DFT results

Compound, Case, Method, Remark, Ground-state QTAIM charge of O [e], "Bader atomic charge q(O) in the core-hole final state, hole charge counted [e]"
amorphous HfO2 with 6.7 OH per nm², "surface O atom (bonded to Hf, and to Si of the adsorbate; accepting an H bond from O; 1.0 Å below the adsorbate-free surface's top heavy atom) beside reacted SiI4 (split into I3Si (on O) and I (on Hf)), coverage 0.84 per nm²", r²SCAN on r²SCAN+rVV10 geometries, "one small patch, and a learned potential made the glass; other products may be lower", -1.51, -0.89